the Ga adatom on single-layer 1T-PtS2 was studied in r2SCAN+rVV10 (remark: this method missed its lab check on metal adatoms; may depend on the cell and k-mesh), where its adatom adsorption energy E_ads (gas-phase atom as zero, negative if bound) equals -1.870 eV. Within harmonic transition-state theory on RPBE//rev-vdW-DF2, the reaction Hf(MeCp)2(NH2)* → Hf(MeCp)(NH2)* + (MeCp)* on Hf/N-terminated HfN(100) (remark: only an estimate, as no saddle converged) is found to have a log₁₀ of the forward rate constant kf (s⁻¹) at 200 °C of 12.9, a log₁₀ of the forward rate constant kf (s⁻¹) at 300 °C of 13.0, a log₁₀ of the forward rate constant kf (s⁻¹) at 400 °C of 13.1 and a 300 °C reverse rate constant per site at unit coverages, log10(k/s⁻¹) of 3.9.